Simulation summary

ferroelectric Pca2_1 Hf0.5Zr0.5O2(111) film sandwiched between Ru(0001) electrodes under short-circuit conditions, 6 cation planes thick, ordered alloy, hcp Ru strained to fit the film, abrupt single-domain model, polarization counted from cubic fluorite, with W in place of the metal of the electrode's first plane at its top interface by TASK on r²SCAN+rVV10 geometries (remark: not checked against measurements) => ΦBn(P↑) − ΦBn(P↓), averaged over both interfaces -0.33 eV
hexagonal wurtzite Al0.67Sc0.33N(0001) slab between the Ti-terminated (111) surfaces of two TiN electrodes shorted together, 8 cation planes thick, ordered alloy with zigzag chains of the rarer cation, rock-salt TiN strained to fit the film, abrupt single-domain model, with 1/3 H added for each outermost cation at its top interface by r²SCAN+rVV10 (remark: not checked against measurements; the electrode is strained by up to 5.6%) => ΦBn(P↑) − ΦBn(P↓), averaged over both interfaces -0.19 eV, Eup − E_down per unit area -0.40 J/m², top-electrode voltage at which both polarization states are equally stable (to first order) 0.17 V
a shorted capacitor of polar (Pca21) Hf0.5Zr0.5O2 (001) between Ti-ended TiN(111) electrodes, 8 cation planes thick, ordered alloy, rock-salt TiN strained to fit the film, single domain, polarization counted from cubic fluorite, with Si in place of all the outermost cations at its top interface by PBEsol on r²SCAN+rVV10 geometries (remark: not checked against measurements; an interface reacted) => ΦBn(P↑) − ΦBn(P↓), averaged over both interfaces -0.29 eV, Eup − E_down per unit area -0.05 J/m²
a shorted capacitor of polar (Pca21) HfO2 (111) between Ru(0001) electrodes, 6 cation planes thick, hcp Ru strained to fit the film, abrupt single-domain model, polarization counted from cubic fluorite, with 1/2 O added and 1/2 H added for each outermost cation at its top interface by r²SCAN+rVV10 (remark: not checked against measurements) => ΦBn(P↑) − ΦBn(P↓), averaged over both interfaces -0.18 eV, Eup − E_down per unit area -0.27 J/m², top-electrode voltage at which both polarization states are equally stable (to first order) 0.42 V